Calculated properties

marcasite-type RuN<sub>2</sub> was studied in HSEsol+SOC, where its N(E) within ~0.2 eV of E<sub>F</sub> equals 0.209 states/eV per atom. Within PBEsol+DMFT, the (111) surface of Co8N (space group Fm-3m) (12.3 Å film) is found to have a largest persistent d-electron local moment in the paramagnet of 1.543 Bohr magnetons, a largest instantaneous d-shell magnetic moment of 1.863 Bohr magnetons and a mass enhancement m*/m of 2.688. A neutral barium-on-calcium antisite in ordered Ba<sub>0.5</sub>Sr<sub>0.25</sub>Ca<sub>0.25</sub> (space group F-43m, No. 216) (32-site supercell, all Δμ = 0 relative to the elemental phases) was studied in SG4, where its defect formation enthalpy ΔH<sub>f</sub> equals 0.02 eV. A phosphorus-for-selenium substitution (site 3 of 4) in AsSe<sub>2</sub> (space group C2/m, No. 12) (1/24 substitution) was studied in r2SCAN+D3(BJ)-ATM, where its calculated largest spacing between adjacent energy levels near the Fermi level equals 0.771 eV and its calculated gap between the highest occupied and lowest unoccupied levels equals 0.000 eV. Cu<sub>2</sub>Au<sub>13</sub>(110) (space group P-1, No. 2) (7.9 Å slab) was studied in HSE06, where its calculated band gap equals 0.00 eV. Pt<sub>2</sub>IrNb<sub>3</sub>(110) (space group P4/mmm, No. 123) (6.0 Å slab) was studied in PBEsol, where its work function equals 4.57 eV. Within optB88-vdW, a bismuth-for-titanium substitution (site 3 of 3) in Ti<sub>3</sub>ZrHf<sub>2</sub>N<sub>6</sub> (space group Cm, No. 8) (16.7% Bi doping) is found to have a N(E) within ~0.4 eV of E<sub>F</sub> of 0.388 states/eV per atom. A bromine-for-chlorine substitution in KClF<sub>6</sub> (space group R-3, No. 148) (1/4 substitution) was studied in PBEsol (remark: doubtful: two programs disagree under PBEsol), where its energy of substitution equals -2.25 eV.